Calculated properties

Within r2SCAN, monoclinic Pt4Pd3Mn (space group C2/m) is found to have a volume of 15.0 Å³ per atom.
monoclinic CrCuKSe3 (space group P21/m) was studied in r2SCAN, where its magnetisation equals 0.21 T and its spin polarisation at Fermi level equals 23 %.
Within r2SCAN+rVV10, monoclinic C2H8Co3O10S2 (space group P21/c) is found to have a bulk modulus of 46 GPa.
tetragonal Ni2Y5Ge (space group I4/mcm) was studied in r2SCAN, where its reflectance (450 nm) equals 47 %, its reflectance (550 nm) equals 53 %, its reflectance (633 nm) equals 55 % and its reflectance (650 nm) equals 56 %.